Simulation summary

Q: What does optB86b-vdW give for CaFeRuGe2 (I-4m2)?
A: The net spin moment is 0.36 μB per atom.

Task: estimate the rVV10 result for Ag$_{2}$Ga$_{2}$S$_{3}$Te (P3m1).
Answer: V/N 24.8 Å^3/atom